crystal; space group; theory; result
Ga2PtTe2; R-3m, rhombohedral; r2SCAN; formation enthalpy -0.4 eV per atom
(102)-oriented CrCdTe2 surface; I-42d, tetragonal; r2SCAN; specific surface energy 0.3 J m-2
PtNiO3; R3c, rhombohedral; HSE06; volume per atom 10 Å^3/atom
SiTe; P2_13, cubic; r2SCAN+rVV10; magnetization M 0.0 μB per atom